DFT results

CaPb2SnTe4 (#10) by LDA (remark: doubtful) -> hole effective mass (harmonic mean over directions) 0.090 m_e